When Ca3AlN (#221) is calculated with r²SCAN, the wavelength (dip in reflectance) is 480 nm and the reflectance (dip in reflectance) is 16 %.

When YScZn4 (P6/mmm) is calculated with r²SCAN, the wavelength (dip in reflectance) is 390 nm and the reflectance (dip in reflectance) is 31 %.

When Sc3ZnAl3Si2 (P-62m) is calculated with r²SCAN, the wavelength (dip in reflectance) is 480 nm and the reflectance (dip in reflectance) is 51 %.

We ran r²SCAN on RuIr3O8 (#71) and found that its wavelength (dip in reflectance) is 500 nm and its reflectance (dip in reflectance) is 13 %.

We ran r²SCAN on Ca2RuGe2 (#12) and found that its wavelength (dip in reflectance) is 540 nm and its reflectance (dip in reflectance) is 42 %.

When Sc3NiPd2Sn3 (#189) is calculated with r²SCAN, the wavelength (dip in reflectance) is 440 nm and the reflectance (dip in reflectance) is 47 %.

When CaY5Te6 (#12) is calculated with r²SCAN+rVV10, the wavelength (dip in reflectance) is 500 nm and the reflectance (dip in reflectance) is 8 %.

When antiperovskite Y3TlC is calculated with r²SCAN, the wavelength (dip in reflectance) is 520 nm and the reflectance (dip in reflectance) is 41 %.

When Li6Sr3Pb5 (#71) is calculated with r²SCAN, the wavelength (dip in reflectance) is 710 nm and the reflectance (dip in reflectance) is 44 %.

We ran r²SCAN on La6Zn5In (Cmmm) and found that its wavelength (dip in reflectance) is 650 nm and its reflectance (dip in reflectance) is 59 %.

We ran r²SCAN on Li2YScAg2In2 (P-4m2) and found that its wavelength (dip in reflectance) is 510 nm and its reflectance (dip in reflectance) is 43 %.

When Ti5Co4Au (#123) is calculated with r²SCAN, the wavelength (dip in reflectance) is 620 nm and the reflectance (dip in reflectance) is 45 %.